First-principles data

When LaCaPH$_2$ (space group Cmcm) is calculated with r2SCAN shifted to the HSE06 gap, the theoretical optical absorption onset relative to E$_g$ is 0.38 eV, the direct optical absorption onset E$_{onset}$ at 10 μm⁻¹ is 2.21 eV, the direct optical absorption coefficient α at λ = 589 nm is 7.8 per μm and the maximum theoretical PV efficiency for a 0.5-micrometer-thick absorber (direct absorption only) is 25.3 %.